Simulation summary

Task: estimate the RPBE result for the (001) surface plane of Pd<sub>8</sub>CuAg<sub>5</sub>Hg<sub>2</sub> in #12.
Answer: adsorption energy of OOH by RPBE 4.15 eV

Q: What does RPBE give for the (111) surface plane of pyrochlore Tl<sub>2</sub>Mn<sub>2</sub>O<sub>7</sub>?
A: The adsorption energy of OOH by RPBE is 4.49 eV.

Q: What does RPBE give for the (001) surface of Pt11Bi16I6 in P4212 (remark: relaxed again to a volume 10% larger than its try's)?
A: The adsorption energy of OOH by RPBE is 3.91 eV.